yttrium fluoride (YF₃) (P-3c1, trigonal), Ca substituting for Y, at the chemical potential limit most favorable to the defect | r2SCAN with HSE06 band edges (remark: further charges may be stable) | E_form at the VBM (q = 0) 1.00 eV | E_form at the VBM (q = -1) 3.07 eV
Zn₄CdTe₄S (Imm2, orthorhombic), vacant S site, at the chemical potential limit most favorable to the defect | r2SCAN+rVV10 with HSE06 band edges | E_form at the VBM (q = +2) 0.45 eV | E_form at the VBM (q = +1) 1.37 eV | E_form at the VBM (q = 0) 1.26 eV | E_form at the VBM (q = -1) 2.84 eV | E_form at the VBM (q = -2) 4.47 eV
Zn₂GeSiN₄ (P2₁, monoclinic), vacant Si site, in equilibrium with the competing phases the host would decompose into | r2SCAN with HSE06 band edges (remark: further charges may be stable) | E_form at the VBM (q = -4) 19.94 eV
Cu2HgSnTe4 (I-42m), Te vacancy, in the growth that favours it most | r2SCAN+rVV10 with HSE06 band edges (remark: further charges may be stable) | E_form at the VBM (q = 0) 1.33 eV
orthorhombic InLiSe₂, In-on-Li antisite defect, at the chemical potential limit most favorable to the defect | r2SCAN+rVV10 with HSE06 band edges | E_form at the VBM (q = +2) -2.39 eV | E_form at the VBM (q = 0) 1.46 eV
zinc oxide (ZnO), Pm substituting for Zn, at the chemical potential limit most favorable to the defect | r2SCAN with HSE06 band edges (remark: further charges may be stable) | E_form at the VBM (q = +1) -1.41 eV | E_form at the VBM (q = 0) 1.09 eV
HfAgKTe₂Se (P2₁/m, monoclinic), vacant Ag site, at the chemical potential limit most favorable to the defect | r2SCAN+rVV10 with HSE06 band edges | E_form at the VBM (q = +1) 0.53 eV | E_form at the VBM (q = 0) 0.29 eV | E_form at the VBM (q = -1) 0.32 eV
calcium gallium selenide (CaGa₂Se₄) (I422, tetragonal), vacant Se site, at the chemical potential limit most favorable to the defect | r2SCAN+rVV10 with HSE06 band edges (remark: further charges may be stable) | E_form at the VBM (q = +2) 0.19 eV | E_form at the VBM (q = +1) 1.22 eV | E_form at the VBM (q = 0) 1.92 eV | E_form at the VBM (q = -1) 4.02 eV | E_form at the VBM (q = -2) 6.11 eV